First-principles data

DFT (LDA) run on Na2ScSbTe4 [P2/m, no. 10], Sn-on-Sb substitution (Sn(Sb)), sublattice concentration 1/4 (remark: doubtful: it includes the strain energy of another functional's geometry) finished: substitution energy = -0.09 eV
optB88-vdW run on Ta2NbWS8 [Pmm2, no. 25], Br-on-S substitution (Br(S)) (site 4 of 4), sublattice concentration 1/32 (remark: doubtful: it includes the strain energy of another functional's geometry) finished: substitution energy = -0.05 eV
PET-OMat-S (machine-learned potential) run on cubic Laves phase NbCr2, Zr-on-Cr substitution (Zr(Cr)), sublattice concentration 1/16 finished: substitution energy = 1.28 eV
DFT (PBEsol) run on ZrNi2Si2 [I4/mmm, no. 139], Sb-on-Si substitution (Sb(Si)), sublattice concentration 1/10 finished: substitution energy = 1.76 eV
DFT (PBEsol) run on AuZnGe [F-43m], Al substituting for Zn, 1 in 8 (remark: doubtful) finished: substitution energy = -0.50 eV
HSE06+D3(BJ) run on Hf2ZrS4Se2 [P3m1, no. 156], I-on-Se substitution (I(Se)) (next to 3 Hf), sublattice concentration 1/8 finished: substitution energy = 0.49 eV
AM05 run on RuO2 [Pa-3], Cu substituting for Ru, 1 in 8 (remark: doubtful: it includes the strain energy of another functional's geometry) finished: substitution energy = 1.76 eV
DFT (r2SCAN) run on ordered PbS0.5Se0.25Te0.25 [Pmm2, no. 25], I-on-Te substitution (I(Te)), sublattice concentration 1/4 (remark: doubtful) finished: substitution energy = 0.04 eV
DFT (LDA) run on chalcopyrite CdSnP2 [I-42d, no. 122], Se-on-Sn substitution (Se(Sn)), sublattice concentration 1/8 (remark: doubtful: it includes the strain energy of another functional's geometry) finished: substitution energy = 2.16 eV
AM05 run on MnAl6 [Cmcm], Ga substituting for Mn, 1 in 4 (remark: doubtful: it includes the strain energy of another functional's geometry) finished: substitution energy = 2.43 eV
DFT (PBEsol) run on Cr3Ge [Pm-3n, no. 223], Si-on-Ge substitution (Si(Ge)), sublattice concentration 1/8 finished: substitution energy = -0.91 eV
DFT (PBEsol) run on rock-salt PbSe [Fm-3m, no. 225], Gd-on-Pb substitution (Gd(Pb)), sublattice concentration 1/16 (remark: doubtful) finished: substitution energy = -2.86 eV
r²SCAN+SOC run on C54 TiSi2 [Fddd, no. 70], Sn-on-Ti substitution (Sn(Ti)), sublattice concentration 1/12 finished: substitution energy = 5.13 eV
DFT (r2SCAN) run on ordered W0.5Mo0.5S1.5Se0.5, Br-on-Se substitution (Br(Se)) in a sheet, sublattice concentration 1/6 (remark: doubtful) finished: substitution energy = 1.37 eV
DFT (r2SCAN) run on chalcopyrite ZnSnP2, B-on-Sn substitution (B(Sn)), sublattice concentration 1/10 finished: substitution energy = 1.28 eV
MACE-MPA-0 (machine-learned potential) run on Ti5MoCo4 [P4/mmm, no. 123], Hf-on-Ti substitution (Hf(Ti)) (site 2 of 3), sublattice concentration 1/20 finished: substitution energy = 0.06 eV
DFT (r2SCAN) run on Te [Pm-3m], I substituting for Te, 1 in 64 finished: substitution energy = 0.02 eV
DFT (r2SCAN) run on Sr2NiCuSb2 [P-6m2, no. 187], Al-on-Ni substitution (Al(Ni)), sublattice concentration 1/4 finished: substitution energy = -0.07 eV
r²SCAN+D3(BJ) run on ordered Zr0.5Ti0.5Se2 [P2/m, no. 10], In-on-Ti substitution (In(Ti)), sublattice concentration 1/4 finished: substitution energy = 2.91 eV
PET-MAD-S 1.6 (machine-learned potential) run on MoP [P3m1, no. 156], Br-on-P substitution (Br(P)), sublattice concentration 1/18 finished: substitution energy = 3.63 eV
hybrid DFT (HSE06) run on NaCdSb [P4/nmm, no. 129], Cu-on-Cd substitution (Cu(Cd)), sublattice concentration 1/8 (remark: doubtful: it includes the strain energy of another functional's geometry) finished: substitution energy = 0.55 eV
hybrid DFT (HSE06) run on TiAl3-type Pd3In [I4/mmm, no. 139], Re-on-In substitution (Re(In)), sublattice concentration 1/8 finished: substitution energy = 3.61 eV
hybrid DFT (HSE06) run on Ca2Ag3AlSn4 [C222, no. 21], Pb-on-Sn substitution (Pb(Sn)) (site 3 of 3), sublattice concentration 1/12 finished: substitution energy = 0.43 eV
hybrid DFT (HSE06) run on ordered Cd0.75Zn0.25S0.5Se0.5 [Cmm2, no. 35], As-on-Se substitution (As(Se)), sublattice concentration 1/8 (remark: doubtful: it includes the strain energy of another functional's geometry) finished: substitution energy = 2.62 eV
hybrid DFT (HSE06) run on SrGa2Al6 [P4/mmm, no. 123], Ni-on-Al substitution (Ni(Al)) (site 2 of 3), sublattice concentration 1/24 (remark: doubtful) finished: substitution energy = -0.67 eV
AM05 run on zinc-blende InN, W-on-In substitution (W(In)), sublattice concentration 1/27 (remark: doubtful: it includes the strain energy of another functional's geometry) finished: substitution energy = 0.41 eV
DFT (LDA) run on CdZn4O5 [I-4m2], Bi substituting for Cd, 1 in 5 (remark: doubtful: it includes the strain energy of another functional's geometry) finished: substitution energy = 1.31 eV
DFT (r2SCAN) run on chalcopyrite ZnSiAs2, Ni-on-Zn substitution (Ni(Zn)), sublattice concentration 1/8 finished: substitution energy = 1.13 eV
hybrid DFT (HSE06) run on La8AsSe4S3 [R-3m], Sr substituting for La (next to 3 S and 3 Se), 1 in 16 finished: substitution energy = 0.27 eV
hybrid DFT (HSE06) run on Ba3Ge2Si2 [Immm, no. 71], Ga-on-Si substitution (Ga(Si)), sublattice concentration 1/10 (remark: doubtful: it includes the strain energy of another functional's geometry) finished: substitution energy = -0.49 eV
LAK run on RhBiSe [P213, no. 198], Pt-on-Rh substitution (Pt(Rh)), sublattice concentration 1/8 (remark: doubtful: it includes the strain energy of another functional's geometry) finished: substitution energy = 0.16 eV
DFT (PBEsol) run on Y9In3N2 [P-3m1], Cl substituting for N, 1 in 4 finished: substitution energy = 1.76 eV